Simulation summary

Calculations on gaseous AlMe2(NiPr2)⁻ (doublet, anion of: (diisopropylamido)dimethylaluminium) with ωB97X-D3(BJ) (remark: the ion is at best metastable) yield a zero-point vibrational energy (ZPVE) of 7.230 eV.

Calculations on gaseous V(SH)4⁺ (singlet, cation of: tetrakis(sulfanyl)vanadium) with ωB97X-D3(BJ) yield a zero-point vibrational energy (ZPVE) of 1.043 eV.

Calculations on gaseous AlF2Cl⁺ (doublet, cation of: chlorodifluoroaluminium) with ωB97X-D3(BJ) yield a zero-point vibrational energy (ZPVE) of 0.168 eV.

With ωB97X-D3(BJ), we obtain for gaseous SiBr4 (name: silicon tetrabromide) a zero-point vibrational energy (ZPVE) of 0.149 eV, a lowest normal-mode frequency (harmonic) of 87 cm^-1 and a highest harmonic vibrational frequency of 519 cm^-1.

Calculations on gaseous Ta(OH)⁺ (quartet, cation of: hydroxotantalum) with ωB97X-D3(BJ) (remark: a ground state's spin is unsure) yield a zero-point vibrational energy (ZPVE) of 0.343 eV.

Calculations on gaseous Pd(allyl)⁻ (singlet, rearranged, anion of: (allyl)palladium) with ωB97X-D3(BJ) yield a zero-point vibrational energy (ZPVE) of 1.847 eV.

With ωB97X-D3(BJ), we obtain for gaseous MoBr2(CO)3 (name: dibromotricarbonylmolybdenum) (remark: a ground state's spin is unsure) a zero-point vibrational energy (ZPVE) of 0.739 eV.

Calculations on gaseous dmae⁻ (singlet, anion of: 2-dimethylaminoethoxyl radical) with ωB97X-D3(BJ) yield a zero-point vibrational energy (ZPVE) of 3.796 eV.